Formula, Space group, Functional, Energy of formation [eV per atom]
Al13 Fe2 Nb5, I4/m, DFT-PBEsol, -0.30
As2 Ba1 Ti1, C2/c, DFT-r2SCAN, -1.07
Ni1 O8 Se2 Sr1, R-3, r2SCAN+U, -1.42
Ba1 Cr1 Mn1 O6, Pmc21, r2SCAN+U, -2.25